Simulation summary

Calculations on one impact of a neutral 50 eV Ar atom on rearranged a-Si3N4 slab with NH2 and NH species (polar angle 55° from the surface normal, flight line 1.34 Å from H 2.4 Å down from the top and 1.36 Å from N 3.0 Å down from the top, slab temperature 0 K) with DFT (r2SCAN) (remark: not checked against measurements; one trajectory, not a mean; a learned potential made the glass) yield a net energy change of the relaxed slab plus any departed species at rest, relative to the pristine slab and the free projectile of 1.92 eV.

With PBE0-D4//rev-vdW-DF2, we obtain for gaseous Ba2(C9H19N4)4 in the saturated vapor over solid Ba2(C9H19N4)4 (C9H19N4 has SMILES CC(=CC(C)=NN(C)C)[N-]N(C)C) (molecular crystal, sp. gr. P-1, Z(primitive) = 1) (remark: the same calculation in rev-vdW-DF2 missed its lab check on differences between like compounds; melting and decomposition are ignored; this method overstates metal-organics' vapor pressures, on average over tenfold; a very soft mode may overstate the entropy and pressure) a mole fraction at T(P_vap = 1 Torr) of 9e-05.

With r²SCAN+rVV10, we obtain for a surface Zn atom (bonded to 3 O, and to Cl of the adsorbate; 1.3 Å below the adsorbate-free surface's top heavy atom; one of 2 alike) beside reacted TaCl5 (split into Cl4Ta (on O and Zn) and Cl (on Zn)) on ZnO(0001) (wurtzite, hydroxylated, 5.6 bridging OH/nm²) (areal coverage of 0.92 per square nanometer) (remark: the slab has an unscreened polarization field; other products may be lower) a min. Zn-O bond distance of 1.95 angstrom, a length of the longest zinc–oxygen bond of 1.98 angstrom and a Zn–Cl bond length to the adsorbate of 2.32 angstrom.

With rev-vdW-DF2, we obtain for an ordered monolayer of the alcohol C10H5F17O (R-OH → RO* + H*, R = 1H,1H,2H,2H-perfluorodecyl, H* on a surface anion) on bare monoclinic ZrO2(001) substrate (packing density 1.86 molecules/nm², 1 per supercell) (remark: this kind of calculation missed its lab check; the reference surface relaxed to a lower form) an adlayer thickness from the outermost atom of the uncoated surface to that of the adsorbates, disregarding hydrogen of 7.9 angstrom.

With DFT (PBEsol), we obtain for Au on Ga's site in beta-Ga2O3 (space group C2/m) (octahedral Ga site, neutral) an on-site IFC of Au (softest axis) of 15.0 eV/Å², an on-site force constant of Au along the intermediate principal axis of 36.1 eV/Å² and a maximum principal value of the onsite force-constant tensor Φii of the gold atom of 38.1 eV/Å².

Calculations on an unsupported (001) film with a thickness of 0.57 nm, made of tetragonal tantalum monophosphide (space group #109) (asymmetric slab of 4 atomic layers, ordered N adlayer (9 atoms/nm²) on the Ta-terminated top surface, 300 K, transport along the lower-conductivity in-plane <100> direction) with PBEsol on rescaled r²SCAN geometries (remark: not checked against measurements) yield a ballistic conductance per unit width at E − EF = -0.2 eV of 5.02 G₀/nm, a ballistic conductance per unit width at E − EF = -0.1 eV of 6.27 G₀/nm, a ballistic conductance per unit width at E − EF = +0.1 eV of 4.35 G₀/nm and a ballistic conductance per unit width at E − EF = +0.2 eV of 3.71 G₀/nm.

With HISS, we obtain for interstitial O near the interface of amorphous Al2O3 on amorphous InGa3Zn2O8 (0.2 Å into the amorphous InGa3Zn2O8 from interface 1, bonded to 1 O at charge +2, bonded to 2 Ga + 2 Zn at charge -2) (remark: one site in one model; includes a wider rearrangement of the stack; the defect moves or rebonds away from this site; the same calculation in HSE06 missed its lab check) a (+1/0) charge transition level above the VBM of amorphous InGa3Zn2O8 of 2.09 eV.

With r²SCAN+rVV10, we obtain for a free-standing rutile (P42/mnm) GeO2(101) slab with 6 cation layers (2×1 supercell, 2 × (O adsorbed as peroxide) per 46 Å² cell on each surface) (remark: not checked against measurements) a surface stress component parallel to the 8.81 Å lattice vector (positive = tensile) of -0.20 N/m, a diagonal component of the surface stress tensor perpendicular to the 8.81 Å lattice vector (tension taken as positive) of -0.62 N/m and an unsigned shear surface stress along the cell's 8.81 Å side of 0.44 N/m.

With RPBE//r²SCAN+rVV10, we obtain for the reaction OMe* → O* + CH3* (ligand's decomposition on a metal; following MeOH → OMe* + H) on bare Ir(111) (1.02 nm² cell) (remark: not checked against measurements) an activation barrier, largest rise from a minimum to a saddle of 1.42 eV and a reverse activation energy of 1.56 eV.

With DFT (r2SCAN), we obtain for an O atom (bonded to 4 In; 3.50 Å from the defect) at an O vacancy (charge 0; the missing O was bonded to 4 In; nearest metals In at 1.9 Å, In at 2.0 Å, In at 2.4 Å, In at 2.5 Å and In at 3.6 Å) in amorphous form of In2O3 (remark: such values missed their lab check; a learned potential made the glass; it may ionize in a larger cell) a ¹⁷O quadrupole coupling C_Q (eQV_zz/h) of -2.85 MHz and a ηQ of 0.66.

With PBE0-D3(BJ) on r²SCAN+rVV10 geometries, we obtain for one N2 molecule in amorphous HfAl2O5 network (at one cell's bottleneck, in a ring of 4 Al, 2 Hf and 6 O atoms, centred 1.58 Å from the nearest atom of the undisturbed glass, closest contact N to O 2.06 Å) (remark: not checked against measurements; a learned potential made the glass; bonds of the glass change; for the intact gas, which may also react with the glass; the gas is partly an ion, which semilocal DFT favours; one of the path's saddles is unconfirmed, so the barrier may be too low; a lower path may be missing) an energy barrier for permeation from the gas phase to the highest saddle point on the most favourable path through the glass of 5.60 eV and a diffusion activation energy ED (maximum along the most favourable pathway through the glass, measured from the most stable site) of 3.75 eV.

Calculations on the band of the umbrella of CH3 bonded to C (2 modes per cell) at the reacting site after the step O-H* + GaEt3 → O-GaEt2* + C2H6 on hydroxylated monoclinic HfO2(-111) slab carrying 2.3 bridging and 2.3 terminal OH groups per square nanometer (cell covering 1.3 square nanometres) with rev-vdW-DF2 (remark: not checked against measurements; the product may have lower forms) yield a surface-normal component of the infrared intensity per cell of 0.5 km/mol.

With RPBE//r²SCAN+rVV10, we obtain for the reaction Zr-O-H* + Zr(NMe2)4 → Zr-O-Zr(NMe2)3* + HNMe2 (next cycle's ligand exchange; following O-H* + ZrCl4 → O-ZrCl3* + HCl and then O-ZrCl3* + H2O → O-ZrCl2(OH)* + HCl and then O-ZrCl2(OH)* + H2O → O-ZrCl(OH)2* + HCl and then O-ZrCl(OH)2* + H2O → O-Zr(OH)3* + HCl; the grafted Zr is bonded to one O and one OH of the surface) on SiO2(101) (α-cristobalite, 4.9 single silanols/nm²) (calculated in a cell of 1.63 square nanometers) (remark: not checked against measurements) a ΔE_ads of the pre-reaction complex (negative when bound) of 0.19 eV, a reaction energy from separated reactants to separated products of -0.45 eV, a reaction energy from separated reactants to separated products at the most favorable site found of -0.61 eV, an energy of reaction with all products still adsorbed, relative to the isolated reactants of -0.68 eV and a gaseous product desorption energy of 0.24 eV.

Calculations on an N atom (in NH2; bonded to 2 H, and to 2 Al of the surface; one of 2 alike) of the adsorbed product of the step N2H4 → NH2* + NH2* (N2H4 dissociates at its N-N bond) on adsorbate-free Al (111) facet (areal coverage of 0.91 per square nanometer) with r²SCAN+rVV10 (remark: the product may have lower forms) yield a r(N-H) of 1.02 angstrom, a minimum N–Al bond distance to the substrate of 1.99 angstrom, a longest N–Al bond length to the surface of 2.00 angstrom and a vertical distance above the highest heavy atom of the adsorbate-free surface of 1.7 angstrom.

With hybrid DFT (HSE06), we obtain for a Si vacancy near the SiO2/relaxed Si0.25Ge0.75(001) interface (8.0 Å inside Si0.25Ge0.75 measured from interface 1, 3 Ge + 1 Si first neighbours, Fermi energy at the top of the Si0.25Ge0.75 valence band, μ_Si referenced to Si) (remark: one site in one model; includes a wider rearrangement of the stack; not converged with the cell's size; not checked against measurements) an E_f (q = 0) of 3.26 eV, an E_f (q = -1) of 3.44 eV, an E_f (q = -2) of 3.80 eV and an E_f (q = -3) of 4.65 eV.

Calculations on the bond-breaking step HCOOH* → HCO* + OH* on Mo(110) with a pre-adsorbed (EtCp) layer of 2.3 nm⁻² (1.75 nm² of surface per periodic cell) with optB88-vdW//rev-vdW-DF2 (remark: the same calculation in rev-vdW-DF2 missed its lab check on clean surfaces' barriers; the clean surface's cell may differ in width) yield a TS energy shift, covered minus clean surface, gas-referenced of 0.36 eV.

Calculations on an O atom (bonded to 3 In and 1 Ga; 2.42 Å from the defect) at an O vacancy (charge 0; the missing O was bonded to 1 In and 2 Ga; nearest metals In at 1.5 Å, Ga at 1.8 Å, Ga at 2.5 Å, Ga at 3.0 Å and Ga at 3.6 Å) in amorphous oxide of In and Ga in the atomic ratio 1:1 with LAK on r²SCAN geometries (remark: such values missed their lab check; a learned potential made the glass) yield a ¹⁷O quadrupole coupling C_Q (eQV_zz/h) of 1.78 MHz.

With RPBE//rev-vdW-DF2, we obtain for Si2H6 decomposition (Si2H6* → 2 SiH3*) on Si-terminated NbSi2(10-12) predosed with 3.9 N(CH3)2 per nm² (1.53 nm² of surface per periodic cell) (remark: the layer rearranges into a higher form than its reference, and a lower one may exist; an earlier saddle may be higher; the clean surface's value is doubtful) a TS energy shift, covered minus clean surface, gas-referenced of 1.28 eV.

Calculations on an intermediate of the gas-phase ligand exchange Ir(Me-amd)(CO)2 + SiH3N(CH3)2 → Ir(N(CH3)2)(CO)2 + SiH3N(C(CH3)(NCH3))(CH3) (singlet, with both the old and the new bonds; Me-amd: N,N'-dimethylacetamidinate) with r²SCAN-D4//ωB97X-D3(BJ) (remark: not checked against measurements) yield a relative enthalpy at 298 K (vs. separated reactants) of -9.5 kJ/mol.

Calculations on one N2 molecule in amorphous Y2O3 (at one cell's lowest site, centred 1.73 Å from the nearest atom of the undisturbed glass, closest contact N to O 2.33 Å) with PBE0-D3(BJ) on r²SCAN+rVV10 geometries (remark: not checked against measurements; a learned potential made the glass; bonds of the glass change) yield a solution energy (relative to the free gas, negative if bound) of 0.82 eV.

With collision-limit rate theory on ωB97M-V//ωB97X-D3(BJ), we obtain for the gas-phase ligand exchange Ti(N(CH3)2)2Cl2 + AlH3 → TiH(N(CH3)2)2Cl + AlH2Cl (remark: not checked against measurements; no saddle was found, and the real rate may be far lower; one step's saddle wasn't found in DFT; the pair may be trapped as a complex) a log10 per-collision reaction probability (upper bound, 100 °C, high-pressure limit) of -2.5, a log10 per-collision reaction probability (upper bound, 200 °C, high-pressure limit) of -1.8, a log10 per-collision reaction probability (upper bound, 300 °C, high-pressure limit) of -1.3 and a log10 per-collision reaction probability (upper bound, 400 °C, high-pressure limit) of -1.0.

Calculations on a Ga atom (bonded to 5 O; 3.38 Å from the defect) at an O vacancy (charge +2; the missing O was bonded to 2 Ga and 1 Zn; nearest metals Ga at 1.6 Å, Ga at 2.4 Å, Zn at 2.8 Å, Ga at 3.4 Å and Ga at 3.6 Å) in amorphous oxide of Ga and Zn in the atomic ratio 5:1 with DFT (r2SCAN) (remark: not checked against measurements; a learned potential made the glass; without the cell's charged background, about 0.2 eV higher per unit of positive charge; with the core hole its sign may differ) yield an initial-state ΔBE(Ga 1s) vs. the Ga mean in the defect-free film of 0.08 eV and a Ga 1s BE shift (initial state only, same atom, defective minus pristine) of 0.23 eV.

With hybrid DFT (HSE06), we obtain for Sb on Al's site in rhombohedral LaAlO3 (space group R-3c) (in its lowest form at each charge) (remark: rough, as the host's stress is far from linear; not checked against measurements) a trace of the relaxation volume tensor for q = +2, EF at the VBM of 11.8 Å3, a relaxation volume for q = +2, EF at the CBM of 8.9 Å3, a strain derivative of the defect formation energy, dE_f/dε, for biaxial tension in the (001) plane, q = +2, EF at the VBM of -240 meV/% and a strain derivative of the defect formation energy under uniaxial tension along [100], charge state +2, Fermi level at the VBM of -53 meV/%.

With RPBE//rev-vdW-DF2, we obtain for the reaction 2 Ni(EtCp)2(g) + 54 Al(CH3)2Cl(g) → Ni2Al3(s) + 24 AlH(CH3)2(g) + 27 Al(CH3)Cl2(g) + 18 C2H2(g) + 25 CH3(g) (remark: this method missed its lab check, putting depositions too far uphill) an electronic contribution to the reaction energy of 95.63 eV, a reaction free energy at 200 °C with each gas at 1 bar of 63.12 eV, a reaction free energy at 300 °C with each gas at 1 bar of 57.72 eV and a reaction free energy at 400 °C with each gas at 1 bar of 52.25 eV.

With DFT (r2SCAN), we obtain for In2O3 (Ia-3) with B on 6.25% of the In sites (1.9×10²¹ cm⁻³) (periodic array of neutral dopants, site beside 6 O, at the undoped r2SCAN lattice, a competing form, moved to the site beside 6 O, site symmetry 3) (remark: not checked against measurements) a ΔE relative to the preferred form with site symmetry 1 of 0.26 eV, an average B nearest-neighbor distance of 2.210 angstrom, a shortest distance from B to an atom in its first coordination shell of 1.410 angstrom, a maximum B–ligand bond length of 3.010 angstrom and a displacement of the B atom from its ideal lattice site of 1.04 angstrom.

With RPBE on rescaled r²SCAN geometries, we obtain for an unsupported (010) film with a thickness of 0.2 nm, made of orthorhombic Ru2Si (space group #62) (conduction along [100] at 300 K, thickness of 1 atomic plane) (remark: not checked against measurements) a width-normalized ballistic conductance of 3.54 G₀/nm, a ballistic conductance per unit cross-sectional area of 1.35 ×10¹⁵ S/m², a ballistic conductance per unit area normalised by its bulk value of 2.71, a conductivity relative to bulk at the same constant relaxation time of 5.79 and a relative contribution of the majority spin channel to the total ballistic conductance of 31 %.

With HSE06-D3(BJ)//r²SCAN+rVV10, we obtain for the reaction Al(NH2)2* + F* → Al vacancy + AlF(NH2)2(g) at a top Al atom (originally bonded to 6 F) on α-AlF3(01-12) at its sixfold-coordinated site (simulation cell with a 1.92 nm² cross-section parallel to the surface) (remark: not checked against measurements) an energy to desorb the etch product of 6.21 eV.

With HISS, we obtain for a regular Si-Si bond with an added Cl atom near the Si4O5N2/Si(001) interface (Si side of interface 1, d = 1.0 Å) (remark: one site in one model; the defect moves or rebonds away from this site; its rebonding leaves an atom further out short of a bond; not checked against measurements) an energy released on binding a free Cl atom, with the defect in charge state 0 both before and after of 1.42 eV.

With r²SCAN with a full core hole, we obtain for an O atom (neighbours Ga at 1.85 Å (which has 4 O), Zn at 2.11 Å (5 O), In at 2.13 Å (6 O), In at 2.24 Å (6 O)) in amorphous oxide with a metal composition of In:Ga:Zn = 2:3:1 (quenched sample no. 3, free of defects, convolved with a 1 eV broadening function, energies calibrated on the observed peak of ZnO) (remark: not checked against measurements; a learned potential made the glass) an oxygen K-edge photoabsorption cross section at peak 1 of 2 of 1.11 Mb and an O K-edge absorption cross section at the 2nd of 2 peaks of 0.81 Mb.

With DFT (PBEsol), we obtain for the band of the antisymmetric C-H stretch of CH3 bonded to Si (6 modes per cell) at the reacting site before the step O-SiMe3* + ZnEt2 → O-ZnEt* + SiMe3Et (earlier: SiMe3(NMe2) binds at O-H and loses NMe2 as HNMe2) on hydroxyl-terminated α-Al2O3(0001) (15.3 μ-OH/nm²) (cell covering 1.4 square nanometres) (remark: such values missed their lab check in r2SCAN+rVV10) a mean harmonic wavenumber weighted by IR intensity of 3024 cm^-1.

Calculations on the gas-phase oxidative addition Ru(tmm)(CO)2 + H2S → RuH(tmm)(SH)(CO)2 (tmm: trimethylenemethane) with transition-state theory with Eckart tunneling on PBE0-D3(BJ)//ωB97X-D3(BJ) (remark: the same calculation in ωB97M-V missed its lab check on rates; needs a change of spin, so may be far slower; may be far slower at low pressure; a path in another spin may be far faster) yield a log10 of the triplet-channel high-pressure limiting rate coefficient in cm³ molecule⁻¹ s⁻¹ at 100 °C of -27.6, a log10 of the triplet-channel high-pressure limiting rate coefficient in cm³ molecule⁻¹ s⁻¹ at 200 °C of -24.4, a log10 of the triplet-channel high-pressure limiting rate coefficient in cm³ molecule⁻¹ s⁻¹ at 300 °C of -22.2 and a log10 of the triplet-channel high-pressure limiting rate coefficient in cm³ molecule⁻¹ s⁻¹ at 400 °C of -20.7.

With DFT (r2SCAN), we obtain for a Zn atom (bonded to 4 O; 2.85 Å from the defect) at interstitial H (charge -1; as a hydroxyl; nearest metals Zn at 2.3 Å, Zn at 2.4 Å, Ga at 2.6 Å, Zn at 2.9 Å and Ga at 2.9 Å) in amorphous oxide of Ga and Zn in the atomic ratio 1:1 (remark: such values missed their lab check; a learned potential made the glass; metals trap two of the electrons; includes a lasting rearrangement of the glass) a ⁶⁷Zn quadrupole coupling constant (C_Q) of 22.7 MHz and a ηQ of 0.42.